Computed values

Q: What does PET-OMat-S (machine-learned potential) give for trigonal CoLuTeSe [P3m1] (remark: doubtful: it relaxed to a cell whose proportions differ from the given one's by over 8%; without LO-TO splitting)?
A: The highest optical phonon frequency at Γ is 178 cm⁻¹.